## As jump along Si(0)–Si(II)–O at a rough interface between Si(001) and SiO2 (case 27, Si–Si distance 2.45 Å, Si–O–Si angle 142°)
PET-MAD (a learned potential) results
formation energy relative to the atom in crystalline Si: 1.27 eV
energy change in the hop: 1.14 eV

## S hopping along O-Si⁴⁺-O at a Si(001)/SiO2 interface, model A (around 29: Si-O-Si 148° and 165°)
PET-MAD (a learned potential) results
formation energy relative to the atom in crystalline Si: 1.21 eV
migration barrier: 1.91 eV